Calculated properties

We ran DFT-HSE06 on indium replacing silver in AgCuAl3 (No. 164) (1 in 8) and found that its near-Fermi-level density of states (DOS, window half-width ≈ 0.4 eV) is 0.274 states/eV per atom.
We ran DFT-HSE06 on neutral antisite palladium on the copper sublattice (next to 8 Cu, 2 Pd and 2 Pt) in PtPdCu6 (No. 123) (32-atom cell) and found that its near-Fermi-level density of states (DOS, window half-width ≈ 0.4 eV) is 0.264 states/eV per atom.